First-principles data

HSE predicts that interstitial Na in MgZn7Se8 (F-43m) (an ordered alloy) has a distance from the Na atom to its nearest neighbour, Zn (charge +1) of 2.69 Å.